DFT results

Within B1WC, orthorhombic Ga<sub>6</sub>InP<sub>7</sub> [Imm2, orthorhombic] is found to have a calculated direct band gap of 2.247 eV.